Formula & Symmetry & Case & Theory & Remark & Electron effective mass [m_e] \\
\hline
NaCl & R3m & +3% biaxial strain in the (11-20) plane & PBEsol & - & 0.48 \\
CH4N2O & No. 62 & - & r2SCAN+D3(BJ) & doubtful & 0.93 \\
N & No. 194 & (0001) plane strained biaxially by +2% & GLLB-SC & doubtful: the differences between the cells may be largely numerical noise or rounding & 2.10 \\
C10H10Cl4N2Pt & No. 12 & pressure: 1.5 GPa & rVV10 & - & 2.43 \\
C3H5N3O8 & No. 36 & - & rVV10 & doubtful & 6.58 \\
SrGe2I6 & No. 12 & (001) plane strained biaxially by +2% & r2SCAN+rVV10 & - & 0.52 \\
SrAl2HfO6 & R32 & - & r2SCAN & - & 0.72 \\
Si2N2O & No. 36 & [100]–[010] shear strain: +3.6% & r2SCAN & - & 0.46 \\
CO2-III & Cmce & at 2 GPa & rev-vdW-DF2 & - & 0.77 \\
BaReF6 & No. 148 & - & PBEsol & doubtful & 3.15 \\
CS2 & No. 136 & - & LDA & - & 0.97 \\
RuO4 & No. 15 & pressure: 3 GPa & TASK & - & 2.55 \\